| Crystal | System | Functional | Remark | Result |
|---|---|---|---|---|
| (111)-oriented Si slab terminated with one H per top atom and then given 2.6 F-for-H substitutions per nm² | recoil ejection of F from the surface, 6.659 eV primary knock-on atom F in the topmost position, 1 F–Si bond to the slab, directed along the normal toward vacuum, 1.15 nm² cell, 0 K, one simulation | r2SCAN molecular dynamics | - | spin moment inside the atomic spheres of the fluorine at 6.87 fs 0.00 μ_B; spin moment inside the atomic spheres of the fluorine at 15.18 fs 0.00 μ_B; spin moment inside the atomic spheres of the fluorine at 24.18 fs 0.00 μ_B; spin moment inside the atomic spheres of the fluorine at 36.18 fs 0.46 μ_B; spin moment inside the atomic spheres of the fluorine at 51.18 fs 0.51 μ_B; spin moment inside the atomic spheres of the fluorine at 67.68 fs 0.54 μ_B |
| F/W(110) at a coverage of 1.2 atoms/nm² | recoil ejection of F from the surface, single recoil event of 5.294 eV, outermost F knocked outward at 0° to the surface normal, 2 F-W bonds to the substrate, 0.85 nm² supercell at 0 K | r2SCAN molecular dynamics | the fragment may still share charge with the slab where its flight was stopped | spin moment inside the atomic spheres of the fluorine at 7.59 fs 0.00 μ_B; spin moment inside the atomic spheres of the fluorine at 16.44 fs 0.00 μ_B; spin moment inside the atomic spheres of the fluorine at 25.37 fs 0.00 μ_B; spin moment inside the atomic spheres of the fluorine at 38.54 fs 0.00 μ_B; spin moment inside the atomic spheres of the fluorine at 54.14 fs 0.45 μ_B |